Computed values

| Compound | Case | Functional | Remark | Result |
|---|---|---|---|---|
| amorphous HfO₂ with 6.7 OH per 100 Å² of surface | reaction [C4H9S]* + ZrCl4 → Cl* + [C4H9S]ZrCl3 at a full inhibitor layer of butanethiol (bound by BuSH + OH* → C4H9S* + H2O; 3.3 per nm²), surface cell area 1.19 nm², p = 10 Pa | transition-state theory on rev-vdW-DF2//r2SCAN+rVV10 | not checked against measurements; in the adsorbed product the ligand only bridges to the surface; no saddle was found; one patch of a glass that a learned potential made; the products lie above the transition state; with estimated vibrations | log10 of the net rate per site in s⁻¹, ignoring competing reactions (150 °C) 1.9; log10 of the net rate per site in s⁻¹, ignoring competing reactions (250 °C) 3.2; log10 of the net rate per site in s⁻¹, ignoring competing reactions (350 °C) 3.6 |
| bare W(110) | reaction HfI4 → HfI3* + I* at a full inhibitor layer of butanethiol (bound by BuSH → C4H9S* + ½ H2; 6.1 per nm²), less one molecule per cell,, 1.48 nm² cell | rev-vdW-DF2//r2SCAN+rVV10 | not checked against measurements; the inhibitors move aside, over an unknown barrier; the reference layer relaxed to a lower form; the top may be a constrained point on the way into the layer | transition-state energy (relative to the separated reactants) 1.70 eV; shift of the transition-state energy by the inhibitor (inhibited less uninhibited surface, each at its best site) 6.40 eV |
| bare TiN(100) surface | Mo(CO)6 adsorbed on a full inhibitor layer of methanethiol (bound by MeSH → CH3S* + ½ H2; 6.2 per nm²), less one molecule per cell,, surface cell area 1.78 nm² | r2SCAN+rVV10 | - | shortest distance from the molecule's C to an inhibitor's H 2.78 Å; height of the precursor's Mo above the undisturbed layer's top heavy atom 3.8 Å; net Bader charge of the adsorbed molecule -0.02 e |
| methylated a-SiO₂ representing SiOCH, with surface densities of 2.8 nm⁻² for Si-CH₃ and 1.4 nm⁻² for OH | reaction O-[C3H9Si]* + Ir(MeCp)(chd) → O-Ir(chd)* + [C3H9Si]MeCp (Ir(MeCp)(chd) = (1,3-cyclohexadiene)(methylcyclopentadienyl)iridium) at a full inhibitor layer of (dimethylamino)trimethylsilane (bound by SiMe3(NMe2) + H* → SiC3H9* + C2H7N; 0.7 per nm²), surface cell area 1.45 nm², p = 10 Pa | transition-state theory on r2SCAN+rVV10 | not checked against measurements; a higher saddle may lie on the way; one patch of a glass that a learned potential made; the slab may have a lower form; with estimated vibrations | log10 of the net rate per site in s⁻¹, ignoring competing reactions (150 °C) -34.1; log10 of the net rate per site in s⁻¹, ignoring competing reactions (250 °C) -27.8; log10 of the net rate per site in s⁻¹, ignoring competing reactions (350 °C) -23.5 |
| clean (111) facet of Cu | tris(tert-butoxy)(hydroxy)silane adsorbed, surface cell area 1.48 nm² | r2SCAN+rVV10 | - | molecular adsorption energy (negative if bound) -1.31 eV |
| bare Ru(0001) | reaction [C6H5O3P]H* + Ru(EtCp)2 → [C6H5O3P]Ru(EtCp)* + EtCpH (Ru(EtCp)2 = bis(ethylcyclopentadienyl)ruthenium) at a full inhibitor layer of phenylphosphonic acid (bound by PhPO3H2 → PC6H6O3* + ½ H2; 1.9 per nm²), 1.57 nm² cell, gas at 10 Pa | transition-state theory on rev-vdW-DF2//r2SCAN+rVV10 | not checked against measurements; from a constrained structure, not a true saddle; the product can fall back, so it assumes a further step that takes 1 s; with estimated vibrations | log10 of the net rate per site in s⁻¹, ignoring competing reactions (150 °C) -7.4; log10 of the net rate per site in s⁻¹, ignoring competing reactions (250 °C) -8.7; log10 of the net rate per site in s⁻¹, ignoring competing reactions (350 °C) -7.2 |